Simulation summary

HSE06 ΔSCF run on Al2O3 layer on the (0001) surface of Al0.25Ga0.75N, N atom (bonded to 3 Al at 1.91 to 1.95 Å and 1 Ga at 1.97 Å; 3.5 Å into the Al0.25Ga0.75N from the interface at the N face (000-1) of Al0.25Ga0.75N) in a stack (remark: atoms' shifts narrowly missed their lab check; one small model of the interface; the glass has partly ordered) finished: N 1s core-level shift with respect to the mean binding energy in the Al0.25Ga0.75N interior = -0.08 eV
r2SCAN ΔSCF on r2SCAN+rVV10 geometries run on (0001) surface of β-Si3N4 with NH2 and NH coverages of 6.0 and 6.0 nm⁻², N atom (in C6H18HfN3; bonded to 2 C and Hf; accepting an H bond from N; one of 3 alike) of the adsorbed product of the step N-H* + HfCp(NMe2)3 → N-Hf(NMe2)3* + CpH, adsorbate coverage of 0.67 per nm² (remark: not checked against measurements; the product may have lower forms) finished: BE(N 1s) − BE(N 1s of N bound to 2 C and one Hf in gas-phase HfCp(NMe2)3) = -1.65 eV, ΔBE_initial(N 1s) vs. N bonded to 2 C and Hf in HfCp(NMe2)3(g) = -0.88 eV, final-state component of the N 1s CLS vs N bonded to 2 C and Hf in HfCp(NMe2)3(g) = -0.77 eV
r2SCAN ΔSCF on r2SCAN+rVV10 geometries run on hydroxylated (-111) face of monoclinic-phase HfO2 bearing 2.3 terminal and 2.3 bridging OH groups per square nanometer, N atom (in C2H7N, which has no bond to the surface; bonded to H and 2 C; donating an H bond to O) of reacted Zr(NMe2)4 (split into C6H18N3Zr (on Hf and O) and C2H7N (with H from the slab, with no bond to the surface)), adsorbate coverage of 0.76 per nm² (remark: not checked against measurements; other products may be lower) finished: binding-energy shift of the N 1s photoelectron peak relative to the N site bonded to 2 C and Zr in the gas-phase TDMAZ precursor = 0.97 eV, N 1s core-level shift in the initial-state approximation, referenced to N with 2 C and one Zr as bonded neighbors in gaseous Zr[N(CH3)2]4 = 1.00 eV, final-state (screening) part of the N 1s shift (relative to N bonded to 2 C and Zr in gaseous Zr(NMe2)4) = -0.03 eV
PBEsol ΔSCF on r2SCAN+rVV10 geometries run on bare CoSi2(111), ending in a Si-Co-Si trilayer, N atom (bonded to 3 Si, and to Si of the surface) of intact adsorbed trisilylamine, coverage 0.91 per nm² (remark: not checked against measurements; at best metastable, as a reacted form is lower) finished: work-function-corrected N 1s binding energy shift vs. N with 3 bonded Si neighbours in SiH3(NSi2H6) vapour (Φ of the adsorbate-free surface added) = -0.07 eV
r2SCAN ΔSCF on r2SCAN+rVV10 geometries run on adsorbate-free Ru (0001) facet, N atom (bonded to 3 C, and to Ru of the surface; one of 2 alike) of intact adsorbed 1,3-dimethylimidazol-2-ylidene, adsorbate coverage of 0.99 per nm² (remark: not checked against measurements) finished: core-level N 1s binding-energy shift (relative to N bonded to 3 C in gaseous IMe, after adding the adsorbate-free surface's work function) = -0.57 eV, initial-state part of the N 1s shift (relative to N bonded to 3 C in gaseous IMe, after adding the adsorbate-free surface's work function) = 2.39 eV, final-state (screening) part of the N 1s shift (relative to N bonded to 3 C in gaseous IMe, after adding the adsorbate-free surface's work function) = -2.96 eV
HSE06 ΔSCF on r2SCAN+rVV10 geometries run on non-crystalline InGaZnO4 carrying 6.9 OH per nm² of surface, N atom (bonded to 2 C and Si) of intact adsorbed SiH(NMe2)3, adsorbate coverage of 0.86 per nm² (remark: not checked against measurements; one small patch, and a learned potential made the glass; the surface is metastable, as it has a lower form; at best metastable, as a reacted form is lower) finished: ΔEB(N 1s) relative to gas-phase 3DMAS (N bound to 2 C and Si) = -1.01 eV
RPBE ΔSCF on r2SCAN+rVV10 geometries run on bare NiAl(110) surface, N atom (bonded to 2 C and Si) of intact adsorbed SiH3(NiPr2), adsorbate coverage of 1.08 per nm² (remark: not checked against measurements; partly dissociated, with a bond stretched by over 18%) finished: N 1s binding energy plus the adsorbate-free surface's work function, minus the 1s binding energy of N bonded to 2 C and Si in gaseous SiH3(NiPr2) = -0.90 eV
PBEsol ΔSCF on r2SCAN+rVV10 geometries run on bare TiN(100), N atom (bonded to 2 C and Ta; N-C 1.44 Å, N-Ta 2.06 Å) of intact adsorbed Ta(NMe2)5, coverage 0.86 per nm² (remark: not checked against measurements; the hole is probably overscreened in this small cell; a charge-transfer final state, so the main line may lie higher) finished: core-level N 1s binding-energy shift (relative to N bonded to 2 C and Ta in gaseous Ta(NMe2)5, 1.45, 1.45 and 1.98 Å from its heavy neighbours, after adding the adsorbate-free surface's work function) = -2.06 eV
r2SCAN ΔSCF run on sinoite (disilicon dinitride oxide), defect pair of an O vacancy and Al substituting for Si, charge +1, atom: N with 2 Si at 1.70 to 1.71 Å and 1 Al at 1.75 Å, 1.7 Å from the defect (remark: such values missed their lab check) finished: binding-energy shift of the N 1s photoemission peak from its position in the defect-free material = 0.16 eV, N 1s BE shift due to initial-state effects, relative to the perfect lattice = 0.23 eV, ΔEB(N 1s) due to final-state effects (vs. the pristine host) = -0.07 eV
r2SCAN ΔSCF on r2SCAN+rVV10 geometries run on hydrogen-passivated Si(100)-2×1 surface with a single H on every dimer atom, N atom (in C3CoNO4; bonded to O and Co, and to Si of the surface) of reacted Co(CO)3(NO) (inserted into a surface Si-Si bond), adsorbate coverage of 0.85 per nm² (remark: not checked against measurements; other products may be lower; less sure, as electrons probably drifted into a level that the hole pulls down) finished: BE(N 1s) − BE(N 1s of N bonded to O and Co in gaseous Co(CO)3(NO)) = -5.19 eV, final-state (screening) part of the N 1s shift (relative to N bonded to O and Co in gaseous Co(CO)3(NO)) = -2.16 eV
r2SCAN ΔSCF on r2SCAN+rVV10 geometries run on SiO2(101) (α-cristobalite, single SiOH: 4.9 nm⁻²), N atom (in C8H14HfNO; bonded to 2 C and Hf) of the adsorbed product of the step O-Hf(C5H5)(NMe2)2* + MeOH → O-Hf(C5H5)(NMe2)(OMe)* + HNMe2 (earlier: HfCp(NMe2)3 binds at O-H and loses NMe2 as HNMe2), adsorbate coverage of 0.61 per nm² (remark: not checked against measurements; the product may have lower forms) finished: BE(N 1s) − BE(N 1s of N bound to 2 C and one Hf in gas-phase HfCp(NMe2)3) = 0.21 eV, ΔBE_initial(N 1s) vs. N bonded to 2 C and Hf in HfCp(NMe2)3(g) = 0.69 eV, final-state component of the N 1s CLS vs N bonded to 2 C and Hf in HfCp(NMe2)3(g) = -0.48 eV
r2SCAN ΔSCF run on 2H-tungsten diselenide [P63/mmc, #194], defect pair of N substituting for Se and N substituting for Se, 2H polytype, at the measured lattice, charge 0, atom: N with 3 W at 2.00 to 2.02 Å, part of the defect (remark: such values missed their lab check) finished: N 1s BE shift referenced to the nitrogen-on-selenium defect with charge -1 = 0.61 eV, initial-state term of ΔEB(N 1s) (reference: N on the Se site, defect charge -1) = 0.81 eV, final-state contribution to the N 1s core-level shift relative to N on the Se site in charge state -1 = -0.20 eV